Calculated properties

monoclinic ordered NiRuCo2Si1.5Ge0.5 in Pm | PET-OMat-S (machine-learned potential) | E_f: -0.4 eV/atom
monoclinic Pt2AuAg8 in C2/m, (100) face, 21.0 Å film | DFT-r2SCAN | electronic density of states near the Fermi level (within about 0.2 eV): 0.320 states/eV per atom
Zr2TiPtSi4 in Pm, neutral Zr vacancy (15-fold site), 32-atom cell, from the pure elements | SevenNet-l3i5 (machine-learned potential) | defect formation enthalpy ΔHf: 3.2 eV
tetragonal Rh8Ni in I4/mmm, (110) face, 5.6 Å film | r2SCAN+rVV10 | electronic density of states near the Fermi level (within about 0.2 eV): 1.502 states/eV per atom
tetragonal Y3CuZnAg in I4/mmm | DFT-r2SCAN | electronic density of states near the Fermi level (within about 0.4 eV): 0.706 states/eV per atom
CdInGaSiAs4 in I-4 | vdW-DF-cx | atomic volume: 25 A^3/atom
CdHgSSe in P3m1, (11-20) surface, 4.2 Å film | DFT-HSE06 | calculated minimum vertical band gap: 2.720 eV
cubic Pt3In8Ga in Pm-3m, Ga(Pt)× center, 24-atom cell, from the pure elements | DFT-PBEsol | defect formation enthalpy ΔHf: 1.6 eV
cubic ZrIr7 in Fm-3m, v(Ir)× center (next to 10 Ir and 2 Zr), 32-atom cell | DFT-r2SCAN | electronic density of states near the Fermi level (within about 0.4 eV): 0.724 states/eV per atom
hexagonal MoRu7 in P-6m2, (11-20) face, 4.1 Å film | DFT-PBEsol | surface energy γ: 3.4 J m⁻²
tetragonal Fe3Pt2Pd3 in P-4m2 | WC | electronic density of states near the Fermi level (within about 0.4 eV): 0.927 states/eV per atom | spin polarisation of the electronic states near the Fermi level: -40.24 % | highest spin magnetic moment among all atomic sites: 3.034 μB
tetragonal BaRh2Zn2 in I4/mmm, Sr(Ba) center, 1 in 5 | MACE-MPA-0 (machine-learned potential) | energy of substitution: -0.3 eV
EuHBr in P4/nmm, (100) surface, 4.1 Å film | PBEsol+SOC | surface energy γ: 0.4 J m⁻²
monoclinic ordered CsK0.5Rb0.5Te3 in Cm | MS2 | E_f: -0.8 eV/atom
Ni3P, (001) film, about 10 Å thick, with Co for the outermost Ni | DFT-PBEsol | electron work function: 4.0 eV
lizardite-1T (Mg3H4Si2O9), 2D sheet, 2 layers | DFT (LDA) (remark: doubtful: the gap is so narrow that the bands may be crossed or inverted) | calculated minimum vertical band gap: 0.029 eV
tetragonal BaMg2Si2 in I4/mmm, (100) face, 11.5 Å film | DFT-PBEsol | surface energy γ: 1.0 J m⁻²
hexagonal Hf5Si3 in P63/mcm, Bi(Si) center, 1 in 12 | DFT-r2SCAN | lattice parameter a: 7.914 Å | lattice parameter c: 5.513 Å | average distance from the dopant site to its 11 nearest neighbors: 2.995 Å | relative change in mean atomic volume: 2.139 %
monoclinic K2TiS3 in C2/c | DFT-HSE06 | calculated largest Eg near the Fermi energy: 2.196 eV | calculated energy separation between the highest filled and lowest empty states: 2.196 eV
orthorhombic YAl in Cmcm | DFT-r2SCAN (remark: doubtful: it includes the strain energy of another functional's geometry) | E_f: -0.5 eV/atom
Sn2Te2Se in R-3m, sheet, 1 layer | optB86b-vdW | calculated energy band gap: 0.0 eV
BaIn2O4 in P21/m | TASK | median optical excitation energy: 10.44 eV
monoclinic ordered In0.4Al0.6As in Cm | DFT-HSE06 | calculated largest Eg near the Fermi energy: 1.809 eV | calculated energy separation between the highest filled and lowest empty states: 1.809 eV
ordered Cd0.8Zn0.2S, (010) thin film, about 10 Å thick ({110} on the underlying cubic axes), with Se for the outermost S | DFT-PBEsol | ionization energy: 5.6 eV
rhombohedral SrS2O6 in R3, 2D sheet, 3 layers | rVV10 (remark: doubtful) | electron affinity (EA): 3.0 eV
Mg2ZnGa9 in P4/mmm, neutral Mg interstitial, 24-atom cell, from the pure elements | DFT-HSE06 (remark: doubtful: it includes the strain energy of another functional's geometry) | defect formation enthalpy ΔHf: 0.5 eV
orthorhombic NbW6Mo5 in Immm, (001) face, 20.1 Å film | r2SCAN+SOC | electron work function: 4.7 eV
ordered MoSSe0.5Te0.5, Br(Se) center in a sheet, 1 in 6 | r2SCAN+rVV10 (remark: doubtful) | electron affinity (EA): 3.9 eV
BaSr2Ag3O6 in C2/m | SevenNet-l3i5 (machine-learned potential) | atomic volume: 16 A^3/atom
In3GaAl3N7 in R3m, neutral In vacancy (site 3 of 3), 42-atom cell | DFT-r2SCAN | net magnetic moment of the simulation cell (spin only): 3 μB | highest spin magnetic moment among all atomic sites: 0.602 μB
Ir2Co3 in I4/mmm, (110) surface, 3.7 Å film | DFT-PBEsol | electron work function: 5.2 eV
orthorhombic ZrCoGe in Pnma, (001) face, 10.7 Å film | DFT-PBEsol | surface energy γ: 2.6 J m⁻²